## CdBa<sub>3</sub>F<sub>8</sub> (No. 6), -1.2% uniaxial deformation along [100]
GGA-PBEsol results
longest distance from Ba to its first shell of neighbours: 3.034 Å
mean transverse strain: 0.334 %

## AlGaInP<sub>3</sub> (No. 8), at 4 GPa
GGA-PBE results
volume: 21.5 Å³/atom

## ordered In<sub>0.5</sub>Ga<sub>0.5</sub>As<sub>0.5</sub>Sb<sub>0.5</sub> (No. 25)
PET-OMAD-S (machine-learned potential) results
volume: 28.4 Å³/atom

## Si<sub>3</sub>GeN<sub>4</sub>SeO (No. 1)
DFT-LDA results
remark: doubtful
hole mass (harmonic mean over directions): 1.544 m_e

## praseodymium copper sulfide Pr2CuS4 (I4/mmm, no. 139), pressurized to 1 GPa
GGA-PBEsol results
volume: 19.9 Å³/atom

## 1T-TiSSe
rev-vdW-DF2 results
bulk modulus: 38 GPa

## NaLiSe2 (P63/mmc)
DFT-LDA results
remark: doubtful: the gap is so narrow that the bands may be crossed or inverted
calculated band gap: 0.02 eV

## Ag2CuSn (Pmm2), +1.6% biaxial strain in the (001) plane
GGA-PBEsol results
longest distance from Sn to its first shell of neighbours: 2.997 Å
strain normal to the (001) plane: -1.920 %

## Ta2AsP (Imm2)
GGA-PBE results
density: 11.58 g/cm³
mean distance to the nearest neighbour: 2.572 Å

## Pb<sub>5</sub>C<sub>4</sub>Ge (No. 160)
GGA-PBEsol results
volume: 20.7 Å³/atom

## GeSe, sheet
GGA-PBEsol results
electron affinity: 3.42 eV

## Cr<sub>4</sub>AlCuS<sub>8</sub> (No. 216)
rSCAN results
remark: doubtful: it includes the strain energy of another functional's geometry
formation energy: -1.06 eV/atom

## Rb<sub>6</sub>ClBr<sub>5</sub> (No. 12), biaxial ε<sub>∥</sub> = -1%, (100) plane
r2SCAN meta-GGA results
hole mass (harmonic mean over directions): 1.219 m_e
energy relative to the unstrained cell: 0.911 meV/atom
mean in-plane stress, positive in tension: -0.391 GPa

## ordered Mg<sub>0.5</sub>Zn<sub>0.5</sub>GeO<sub>3</sub> (No. 146)
rigid-ion Morse (force field) results
elastic constant C44: 59.90 GPa
Poisson's ratio (Hill average): 0.296
longitudinal speed of sound in a polycrystal: 7.431 km/s
transverse speed of sound in a polycrystal: 4.003 km/s
elastic Debye temperature: 621.2 K

## GeSSe, 2D sheet
GGA-PBEsol results
remark: doubtful
work function: 5.87 eV

## NaBiO2 (R-3m)
GGA-PBEsol results
calculated band gap: 0.90 eV

## PtCo3Si4 (R3)
r2SCAN meta-GGA results
formation energy: -0.41 eV/atom

## AlGaYN<sub>3</sub> (No. 156), constrained to the InGaAlN<sub>3</sub> lattice
GGA-PBEsol results
static dielectric constant: 11.7

## CoTiSi (No. 189), +1.5% uniaxial deformation along [0001]
GGA-PBEsol results
lattice constant a: 5.938 Å
lattice constant c: 3.740 Å
density: 5.885 g/cm³
mean distance to the nearest neighbour: 2.394 Å
shortest distance from Si to its first shell of neighbours: 2.300 Å
longest distance from Si to its first shell of neighbours: 2.600 Å

## HfZrTi2O8 (I-4)
GGA-PBEsol results
volume: 10.5 Å³/atom

## AgSrSCl (No. 129)
LAK results
calculated band gap: 1.98 eV

## HfSnSiO<sub>6</sub> (No. 1)
GGA-PBE results
calculated band gap: 3.30 eV

## Ba2TiSnO6 (Pmm2), +1.5% biaxial strain in the (001) plane
MACE-MPA-0 (machine-learned potential) results
energy relative to the unstrained cell: 5.198 meV/atom
mean in-plane stress, positive in tension: 3.853 GPa

## Ta<sub>3</sub>ZrSi<sub>4</sub> (No. 25)
PW91 results
calculated band gap: 0.00 eV

## NbGeSb (No. 129), -1.5% uniaxial deformation along [110]
GGA-PBEsol results
volume: 18.5 Å³/atom

## NiPtGe<sub>3</sub> (No. 156)
GGA-PBE results
density of states within about 0.2 eV of the Fermi level: 0.483 states/eV per atom

## PbInCo<sub>3</sub>S<sub>2</sub> (No. 166), biaxial ε<sub>∥</sub> = -4.5%, (0001) plane
GGA-PBEsol results
lattice constant a: 5.056 Å
lattice constant c: 13.86 Å
density: 9.139 g/cm³
mean distance to the nearest neighbour: 2.274 Å
shortest distance from Co to its first shell of neighbours: 2.132 Å
longest distance from Co to its first shell of neighbours: 2.132 Å

## SnPtSe4, sheet
DFT-LDA results
ionization energy: 5.63 eV

## Ga2AlSb3 (I-4m2), -3% biaxial strain in the (001) plane, other dimensions held
GGA-PBEsol results
energy relative to the unstrained cell: 21.32 meV/atom
mean in-plane stress, positive in tension: -4.136 GPa

## phenacite-type Ge<sub>3</sub>N<sub>4</sub>, initially P63/m
GGA-PBEsol results
energy relative to the P31c structure: 1.95 meV/atom

## AlSi<sub>2</sub>Se<sub>6</sub> (No. 21)
GGA-PBEsol results
volume: 32.3 Å³/atom

## In<sub>2</sub>Zr<sub>3</sub>Sr<sub>3</sub>C<sub>2</sub> (No. 115)
GGA-PBEsol results
volume: 23.0 Å³/atom